With r2SCAN+D3(BJ), we obtain for Se1 Te1 W1 (space group P-6m2) (remark: doubtful) an average electronic part of the relative permittivity of 13.65 and a polarization-averaged long-wavelength refractive index of 3.695.
Calculations on Hf1 Hg1 N1 Sb1 (space group P3m1) with PBEsol+SOC (remark: doubtful) yield a mean density of states in a window of roughly ±0.2 eV centred on E_F of 0.184 states/eV per atom.
Calculations on Mo1 Nb1 O4 (space group C2/m) (biaxially strained by -1.2% in the (010) plane) with DFT-PBEsol yield a mean atomic volume of 11 Å³/atom.
With DFT (r2SCAN), we obtain for HfCrN2 (space group P-3m1) a net magnetic moment μ of 0.6 μB per atom.
With DFT-PBE, we obtain for Br1 Cl2 K3 (space group P-3m1) (+2% equibiaxial strain in (0001), other strain components zero) a mean nearest-neighbour distance of 3.345 Å, a shortest Br–neighbor distance in the first coordination shell of 3.442 Å and a longest Br bond length in the first coordination shell of 3.453 Å.
Calculations on Ba1 Fe2 I2 P2 (space group Immm) (treated as non-magnetic) with DFT-PBEsol yield a mean density of states in a window of roughly ±0.4 eV centred on E_F of 0.839 states/eV per atom.
With PBE0@PBE, we obtain for caesium lead iodide (CsPbI3) (space group Amm2) (remark: doubtful: the k-mesh, or the interpolation on it, may be too coarse) a calculated minimum direct band gap of 2.594 eV.
With DFT-PBEsol, we obtain for Au1 Co1 Cu1 (space group P3m1) a mean density of states in a window of roughly ±0.2 eV centred on E_F of 0.939 states/eV per atom and a maximum local spin moment of 1.710 μ_B.